Task: estimate the DFT-r2SCAN result for SnGaPdBa (R3m, #160).
Answer: average QTAIM charge of Ba 1.22 e, average QTAIM charge of Pd -0.90 e, average QTAIM charge of Ga -0.10 e and average QTAIM charge of Sn -0.22 e

Q: What does DFT-r2SCAN give for V6Ge2B (P-62m)?
A: The average QTAIM charge of V is 0.71 e, the average QTAIM charge of Ge is -1.29 e and the average QTAIM charge of B is -1.69 e.

Task: estimate the r²SCAN+rVV10 result for C10H8Br2N2Pd (C2/c, #15).
Answer: average QTAIM charge of N -1.26 e, average QTAIM charge of H 0.11 e, average QTAIM charge of Pd 0.65 e, average QTAIM charge of C 0.19 e and average QTAIM charge of Br -0.48 e

Q: What does DFT-r2SCAN give for Al4Pt4Th3 (Immm, #71)?
A: The average QTAIM charge of Th is 1.77 e, the average QTAIM charge of Pt is -2.98 e and the average QTAIM charge of Al is 1.65 e.

Task: estimate the DFT-r2SCAN result for MoPdBaO6 (P312, #149).
Answer: average QTAIM charge of Ba 1.72 e, average QTAIM charge of Pd 1.53 e, average QTAIM charge of Mo 2.84 e and average QTAIM charge of O -1.01 e

Q: What does r²SCAN+rVV10 give for RbPb2BiCl8 (P2/m)?
A: The average QTAIM charge of Rb is 0.86 e, the average QTAIM charge of Pb is 1.36 e, the average QTAIM charge of Bi is 1.78 e and the average QTAIM charge of Cl is -0.67 e.

Q: What does r²SCAN+rVV10 give for C18H13Cl2N3OS (P-1)?
A: The average QTAIM charge of C is 0.19 e, the average QTAIM charge of H is 0.06 e, the average QTAIM charge of O is -1.16 e, the average QTAIM charge of N is -0.95 e, the average QTAIM charge of S is 0.32 e and the average QTAIM charge of Cl is -0.24 e.

Task: estimate the r²SCAN+rVV10 result for ScYBa2Te5 (Cmc21, #36).
Answer: average QTAIM charge of Ba 1.41 e, average QTAIM charge of Y 1.87 e, average QTAIM charge of Sc 1.68 e and average QTAIM charge of Te -1.27 e